DFT results

With harmonic transition-state theory on r2SCAN+rVV10//rev-vdW-DF2, we obtain for the reaction Ir(hfac)* → Ir(CF3C(O)CC(CF3)O)* + H* on Ir(100) (hfac: hexafluoroacetylacetonate) (remark: the same calculation in rev-vdW-DF2 missed its lab check on barriers) a log10 of the forward rate constant in s⁻¹ (200 °C) of 5.9, a log10 of the forward rate constant in s⁻¹ (300 °C) of 7.3, a log10 of the forward rate constant in s⁻¹ (400 °C) of 8.3 and a log10 of the backward rate constant in s⁻¹ (300 °C, per site at unit coverages) of 2.3.
With HSE06, we obtain for oxygen vacancy in amorphous In–Ta–O (In:Ta = 5:1) (remark: a learned potential made the glass; not checked against measurements) a standard deviation over sites of the lowest single-hop barrier (charge +2, the vacancy moves) of 0.35 eV.
Calculations on the reaction AlCl2* → AlCl* + Cl* on Al/Co-terminated CoAl(110) precovered with 5.5 P per nm² (0.91 nm² cell) with rev-vdW-DF2 (remark: this method missed its lab check on clean surfaces' barriers; the program warned about an electronic state; the saddle has no imaginary mode on a rigid slab; the surface itself rearranges) yield an activation barrier from the adsorbed reactant of 1.00 eV.
With rev-vdW-DF2, we obtain for the band of the wag of SnH2 bonded to Ge (one mode per cell) at the reacting site after the step SnH4(g) → SnH3* + H* (at neighbouring atoms of two dimers in one row (bare Si and bare Ge)) on clean Si(001)-2×1 (2.4 nm² cell) (remark: the product may have lower forms) a harmonic wavenumber of 419 cm-1.
Calculations on [TaO(C2H4NO2)2(OH)2]− in water (pentagonal bipyramidal, singlet, ligand bound by 2 amine N and 2 carboxyl O; ligand, in any protonation state: glycinate) with B3LYP-D4/C-PCM with no outer waters yield a shortest bond length from Ta to the ligand's carboxyl O of 2.157 Å, a longest bond length from Ta to the ligand's carboxyl O of 2.167 Å, a shortest bond length from Ta to the ligand's amine N of 2.307 Å, a longest bond length from Ta to the ligand's amine N of 2.315 Å, a bond length from Ta to oxo of 1.802 Å and a shortest bond length from Ta to hydroxide of 2.014 Å.
With PBEsol, we obtain for an adsorbed niobium cluster of 6 atoms on clean TiC(100) (lowest form found, unreacted with the surface) (remark: the same calculation in r2SCAN+rVV10 missed its lab check) a binding energy per atom against isolated adatoms (positive if bound) of 1.19 eV, an energy to detach one atom as an isolated adatom of 1.87 eV, an energy per atom relative to the bulk metal of 1.08 eV and an energy to split into adsorbed clusters of 4 and 2 atoms of 1.84 eV.
Calculations on the gas-phase dissociative electron attachment e⁻ + MnCp(C2Me2)(CO) → MnCp(CO)⁻ + MeC≡CMe (C2Me2: 2-butyne) with PBE0-D3(BJ)//ωB97X-D3(BJ) (remark: not checked against measurements; a ground state's spin is unsure) yield a thermochemical threshold energy at 0 K of 0.43 eV.
With r2SCAN+rVV10, we obtain for the band of the antisymmetric Al-N stretch of NH bonded to three Al (one mode per cell) at the reacting site after the step N-H* + HfCl4 → N-HfCl3* + HCl on AlN(10-10) with 1 ML NH2 atop surface Al and 1 ML H atop surface N (one per site) (0.9 nm² cell) (remark: noisy force constants; the product may have lower forms) a Cartesian force constant between the bond's two atoms (along the bond) of 9.8 eV/Å².